* B2 YIn (210) (space group No. 221): r2SCAN meta-GGA work function 3.4 eV